Calculated properties

| compound | space group | case | theory | remark | result |
|---|---|---|---|---|---|
| Sc₃Ge₂ | P4/mbm | point defect Nᵢ | r²SCAN | in a cell of 20 atoms | binding energy of one added N atom 3.43 eV; volume that one added N atom takes up 0.0 Å³ |
| LiYGe | P-62m | - | r²SCAN | - | mean energy of a set of vacancies 2.15 eV |
| Y₂Ga₃Ge | Pmm2 | - | r²SCAN+rVV10 | - | bulk modulus 88 GPa |
| Ba₂FeUO₆ | I4/mmm | - | r²SCAN+U | - | density 7.35 g/cm³; energy above competing phases 22 meV/atom |
| Li₂Co₃NbO₈ | P6₃mc | - | r²SCAN+rVV10 | - | bulk modulus 190 GPa |
| Sr₅Ga₆O₁₄ | P2₁/c | point defect Nᵢ | r²SCAN, against HSE06's band edges | - | defect's donor level, below the conduction-band bottom 2.67 eV; defect's acceptor level, above the valence-band top 3.38 eV; defect's deepest level, from the nearer band edge 2.10 eV |
| Ti2CuSi2 | C2/m | (20-1) surface | r²SCAN | - | work function 4.52 eV |
| Ti₃GaC | Cmcm | (150) surface | PBEsol | - | surface energy 2.30 J/m² |
| ScAlTe₃ | Cmc2₁ | - | an optimally tuned hybrid (PBE-based, with a spin-orbit correction) | - | theoretical excess of the least direct gap over the band gap, by the optimally tuned hybrid 0.00 eV |
| WMo3Se8 | P-6m2 | - | rev-vdW-DF2 | - | volume 20.5 Å³ per atom |
| δ-TaON | - | point defect V_Ta⁰, Ta-rich | r²SCAN | - | formation energy 8.96 eV |
| Zr₂Zn | I4/mmm | - | r²SCAN+rVV10 | - | density 6.79 g/cm³; energy above competing phases 22 meV/atom; cohesive energy 4.74 eV/atom; states at Fermi level 0.95 per eV per atom |
| Na₃MoN₃ | Cc | - | HSE06 | - | theoretical band gap 2.54 eV |
| Sb₄As₂Se₃ | P-3m1 | - | r²SCAN+rVV10 | - | shear modulus 21 GPa; Young's modulus 53 GPa |
| Tl₂PbZrS₄ | C2/c | - | r²SCAN | - | bulk modulus 44 GPa |
| Li₆AuIn | R-3m | - | r²SCAN+rVV10 | - | density 4.41 g/cm³; energy above competing phases 14 meV/atom; cohesive energy 2.33 eV/atom; states at Fermi level 0.34 per eV per atom |